Computed values

* AlAu (P6/mmm, #191): PBEsol density of states within about 0.2 eV of the Fermi level 0.367 states/eV per atom
* S2Te2WZr (P3m1, #156), in the TiWS2Te2 lattice: vdW-DF2 density of states within about 0.2 eV of the Fermi level 0.441 states/eV per atom
* AuBiMg (R-3m, #166): PBEsol density of states within about 0.2 eV of the Fermi level 0.418 states/eV per atom, shear modulus (Hill average) 17.55 GPa, Young's modulus (Hill average) 48.53 GPa, Poisson's ratio (Hill average) 0.382, longitudinal speed of sound in a polycrystal 3.080 km/s, transverse speed of sound in a polycrystal 1.344 km/s
* RuIr (P3m1): r²SCAN-L density of states within about 0.2 eV of the Fermi level 0.903 states/eV per atom
* BaSe2Te (P4mm, #99), (001) in-plane biaxial strain of +2%, no out-of-plane cell relaxation: HSE06 (remark: doubtful: the k-mesh, or the interpolation on it, may be too coarse) density of states within about 0.2 eV of the Fermi level 0.177 states/eV per atom
* hexagonal tungsten carbide: GW (G0W0 from PBEsol) density of states within about 0.2 eV of the Fermi level 0.117 states/eV per atom
* CuIr2Mo (P4/mmm, #123): HSE06 density of states within about 0.2 eV of the Fermi level 0.611 states/eV per atom, mean Fermi velocity 6.623 10⁵ m/s, shear modulus (Hill average) 134.5 GPa, Young's modulus (Hill average) 346.5 GPa, elastic constant C11 520.5 GPa, elastic constant C12 132.7 GPa
* SnGe (F-43m), -2.25% biaxial strain in the (110) plane: mBEEF density of states within about 0.2 eV of the Fermi level 0.014 states/eV per atom, energy relative to the unstrained cell 13.26 meV/atom, mean in-plane stress, positive in tension -3.116 GPa
* AuO (P42/mmc, #131): PBEsol density of states within about 0.2 eV of the Fermi level 0.377 states/eV per atom, mean Fermi velocity 4.196 10⁵ m/s, Drude plasma energy (mean over directions) 3.558 eV, Drude plasma energy (in the basal plane) 3.507 eV, Drude plasma energy (along c) 3.659 eV, resistivity times mean free path, ρλ (mean over directions) 17.70 10⁻¹⁶ Ω m²
* GaRuY (P-62m, #189): r2SCAN density of states within about 0.2 eV of the Fermi level 0.719 states/eV per atom
* Mo3TaTi (I4mm, #107): MS1 density of states within about 0.2 eV of the Fermi level 0.855 states/eV per atom
* AgBaCuSr (F-43m, #216): LDA density of states within about 0.2 eV of the Fermi level 0.732 states/eV per atom, mean Fermi velocity 4.868 10⁵ m/s
* Au3Zr (I4/mmm, #139): r²SCAN+SOC density of states within about 0.2 eV of the Fermi level 0.529 states/eV per atom, mean Fermi velocity 5.426 10⁵ m/s
* BP2Ru3Ti3 (P-62m, #189), in the Sc3Ru3BP2 lattice: PBEsol density of states within about 0.2 eV of the Fermi level 0.996 states/eV per atom
* Pd5Ta (Cmmm, #65): r2SCAN density of states within about 0.2 eV of the Fermi level 0.480 states/eV per atom
* Ca2PdRh3 (R-3m, #166): r2SCAN density of states within about 0.2 eV of the Fermi level 0.813 states/eV per atom